Q: What does PBEsol give for titanium orthosilicate (TiSiO4) (space group Cmmm, No. 65) (biaxially strained by +0.75% in the (001) plane)?
A: The distance from O to its farthest first-shell neighbor is 2.012 Å and the out-of-plane strain normal to (001) is -0.419 %.

Q: What does PBEsol give for As2 Ge1 Sn1 (space group I-42d, No. 122)?
A: The density of states within about 0.2 eV of the Fermi energy is 0.306 states/eV per atom.

Q: What does PBEsol give for CrMnTe2 (space group P-3m1)?
A: The formation energy is 0.02 eV/atom.

Task: estimate the MACE-MPA-0 (machine-learned potential) result for Al1 Ga1 In2 O6 (space group Cm, No. 8).
Answer: volume 12.0 Å^3/atom

Task: estimate the r2SCAN result for C1 Si9 (space group Cm, No. 8) (remark: doubtful: it includes the strain energy of another functional's geometry).
Answer: formation energy 0.11 eV/atom

Task: estimate the PET-MAD-S 1.6 (machine-learned potential) result for B1 Br3 Ca3 N2 (space group R32, No. 155) (remark: without LO-TO splitting).
Answer: highest phonon wavenumber at q = 0 (without LO–TO splitting) 1744 cm-1

Task: estimate the LDA result for In2 Li2 S1 Se3 (space group C2, No. 5).
Answer: harmonic average of the effective mass of holes over crystal directions 0.417 m_e

Task: estimate the vdW-DF result for As2 La1 Rh2 (space group P4/nmm, No. 129) (biaxially strained by +0.75% in the (001) plane).
Answer: density of states within about 0.2 eV of the Fermi energy 0.837 states/eV per atom, ΔE vs. the undeformed cell 0.871 meV/atom and half-trace of the in-plane stress tensor (compression negative) 0.749 GPa